Calculated properties

Crystal  Case  Method  Remark  Result
Ag substituting for one Ti atom at a depth of 3.1 Å in Si/Ti-terminated TiSi(210)  b < c < a setting  RPBE on rescaled rev-vdW-DF2 geometries  the same calculation in rev-vdW-DF2 missed its lab check on pure metals  E_sub (Ag replacing Ti, solid Ag and Ti as references) 2.95 eV; segregation energy ΔE_seg referenced to a like site 5.1 Å beneath the surface (negative values favour this site) -0.26 eV
Sb substituting for one Ti atom at a depth of 0.2 Å in Si/Ti-terminated Ti₅Si₃(0001)  -  r2SCAN+rVV10 on rescaled rev-vdW-DF2 geometries  the same calculation in rev-vdW-DF2 missed its lab check on pure metals; the slab may have a lower magnetic state; not fully relaxed  ΔE_sub (Sb from SbH₃(g) − 3/2 H₂(g), Ti to Ti(s)) -1.20 eV; segregation energy ΔE_seg referenced to a like site 5.1 Å beneath the surface (negative values favour this site) -2.61 eV
substitutional F at a site 4.4 Å below the Ru(101̄1) surface  -  r2SCAN+rVV10 on rescaled rev-vdW-DF2 geometries  the same calculation in rev-vdW-DF2 missed its lab check on pure metals  energy to replace one ruthenium atom with fluorine, referred to gaseous HF less half a molecule of H₂ and to solid ruthenium 4.41 eV